DFT results

compound & case & theory & remark & result \\
\hline
an extra Ni atom in amorphous Zn2SiO4 & charge 0, mean over cells & DD-PBE0 on r2SCAN geometries & not checked against measurements; a learned potential made the glass; an electronic state is unsure; charge or spin leaves the guest in some cells & Em for migration 10 Å away from the lowest-energy site 1.97 eV \\
the aqueous equilibrium [Pb(NH3)(H2O)5]²⁺ + NH3 ⇌ [Pb(NH3)2(H2O)3]²⁺ + 2 H2O & - & r2SCAN-D4/SMD//B3LYP-D4 with 12 explicit outer waters & the same calculation in ωB97M-V/SMD missed its lab check; the method's mean absolute error on like measurements is 2.9 log units & lg K for complex formation at 25 °C 3.3 \\
fluorinated monoclinic HfO2(-111), with 18.3 F per nm², after adding 6.1 HF per nm² & one impact of a neutral 25 eV Ar atom, incident along the normal, on a line that passes 1.12 Å from H 2.2 Å below the top and 0.58 Å from O 2.9 Å below the top, slab at 0 K & r2SCAN molecular dynamics & the total energy wasn't well conserved; one trajectory, not a mean & peak recoil kinetic energy of any single O atom in the slab 12.07 eV; peak recoil kinetic energy of any single Hf atom in the slab 1.66 eV; peak recoil kinetic energy of any single F atom in the slab 0.98 eV; peak recoil kinetic energy of any single H atom in the slab 1.65 eV \\
reaction Rh(hfac)* → Rh(CF3C(O)CC(CF3)O)* + H* on Rh(100) & hfac: hexafluoroacetylacetonate & harmonic transition-state theory on rev-vdW-DF2 & this method missed its lab check on barriers; a bond is so stretched that an adsorbate may be little more than its pieces; the barrier may be far too high, as the path may not begin at the reactant's lowest pose & log10(kf/s⁻¹) at 200 °C 5.9; log10(kf/s⁻¹) at 300 °C 7.2; log10(kf/s⁻¹) at 400 °C 8.1 \\
short-circuited TiN(111)/HfO2(001)/TiN(111) capacitor with a polar Pca2_1 film and Ti-terminated electrodes & NaCl-type TiN strained onto a film of 10 cation planes, sharp-interface monodomain model, polarization relative to the cubic CaF₂-type structure & r2SCAN+rVV10 & not checked against measurements & ratio of the out-of-plane polarization in the middle of the film to that of the bulk 101 % \\
the product complex of the gas-phase abstraction Ni(tmeda)Cl2 + NH2 → Ni(CH3N(CH3)CH2CHN(CH3)CH3)Cl2 + NH3 & doublet; tmeda: tetramethylethylenediamine & PBE0-D3(BJ)//ωB97X-D3(BJ) & not checked against measurements; spin-contaminated & relative enthalpy ΔH at 298 K (isolated reactants taken as zero) -133.3 kJ/mol \\
bare W(110) & O atom (in C4H10AlO; bonded to C and Al, and to W of the surface) of the adsorbed product of the step AlMe2(OiPr) → AlMe(OiPr)* + Me*, coverage 0.88 per nm² & r2SCAN on r2SCAN+rVV10 geometries & the product may have lower forms & ground-state partial charge on O from Bader analysis -1.36 e; O Bader charge (core-hole state, incl. hole charge) -0.84 e; ΔN_Bader of the adsorbate (core-hole state minus ground state, overestimates charge transfer) 0.68 \\
a single Mn adatom on Ag(111) under 1.5% of biaxial tension & - & RPBE & not checked against measurements & lowest hopping diffusion barrier 0.041 eV \\